[Cu(C₃H₃NS)(H₂O)₃]⁺ dissolved in water, distorted tetrahedral, singlet, ligand bound by 1 ring N; ligand, in any protonation state: thiazole
functional: ωB97M-V/SMD//B3LYP-D4 with no outer waters
Wiberg index of the bond between copper and the ligand's endocyclic nitrogen: 0.22
lowest Wiberg index between copper and an aqua ligand: 0.07
maximum Cu–OH₂ Wiberg bond index: 0.10

aqueous [Cu(C3H3N2)2]⁻, linear, singlet, ligand bound by 2 ring N; ligand, in any protonation state: pyrazole
functional: ωB97M-V/SMD//B3LYP-D4 with no outer waters
Wiberg index of the bond between copper and the ligand's endocyclic nitrogen: 0.30